Calculated properties

optB88-vdW run on scheelite-type NaO4I [I41/a], +3% biaxial strain in the (001) plane, other dimensions held finished: E(ε) − E(0) = 7.137 meV/atom, mean in-plane normal stress in the tension-positive convention = 2.319 GPa
DFT (PBEsol) run on AgCuSe (copper silver selenide) [Cmcm, No. 63], +1.8% shear strain between [001] and [100] finished: E(ε) − E(0) = 0.248 meV/atom, shear stress σs = 0.253 GPa
DFT (PBEsol) run on ordered InTe0.5Se0.25S0.25 [I-4m2, No. 119], +1.5% biaxial strain in the (001) plane (remark: doubtful) finished: E(ε) − E(0) = 3.617 meV/atom
MACE-MPA-0 (machine-learned potential) run on Sb2OS2, sheet, +4.8% uniaxial strain in its plane, at right angles to a shortest lattice vector, other dimensions held finished: E(ε) − E(0) = 6.168 meV/atom, in-plane uniaxial stress (+ tensile, − compressive) = 0.921 N/m
optB88-vdW run on GeSi2O6 [C222, No. 21], +2% uniaxial strain along [100] finished: E(ε) − E(0) = 1.990 meV/atom, uniaxial normal stress (compression negative) = 2.201 GPa
GFN1-xTB (tight binding) run on B1 lead selenide, +0.8% uniaxial strain along [110] finished: E(ε) − E(0) = 0.327 meV/atom, uniaxial normal stress (compression negative) = 0.526 GPa
DFT (LDA) run on Ga4SeS3, sheet, +1.6% uniaxial strain in its plane, at right angles to a shortest lattice vector, other dimensions held finished: E(ε) − E(0) = 1.564 meV/atom, in-plane uniaxial stress (+ tensile, − compressive) = 1.303 N/m
PET-OMAD-S (machine-learned potential) run on Cu3TaSe3S [R3m, No. 160], +1.5% biaxial strain in the (11-20) plane finished: E(ε) − E(0) = 2.194 meV/atom, mean in-plane normal stress in the tension-positive convention = 1.066 GPa
PET-MAD-S 1.6 (machine-learned potential) run on Cs2ZrF4Br2 [P4/mmm, No. 123], +2% uniaxial strain along [001], other dimensions held finished: E(ε) − E(0) = 0.630 meV/atom, uniaxial normal stress (compression negative) = 0.396 GPa
DFT (PBEsol) run on ordered GaAs0.875P0.125 [P3m1, No. 156], -1.6% biaxial strain in the (0001) plane finished: E(ε) − E(0) = 6.274 meV/atom, mean in-plane normal stress in the tension-positive convention = -2.895 GPa
PET-OMat-S (machine-learned potential) run on Ir2Pd [I4/mmm, No. 139], +1.6% biaxial strain in the (001) plane, other dimensions held finished: E(ε) − E(0) = 13.70 meV/atom, mean in-plane normal stress in the tension-positive convention = 8.861 GPa
PET-OMAD-S+D3(BJ) (machine-learned potential) run on YSc2InN4 [I-4m2, No. 119], -1% biaxial strain in the (001) plane finished: E(ε) − E(0) = 3.006 meV/atom, mean in-plane normal stress in the tension-positive convention = -4.101 GPa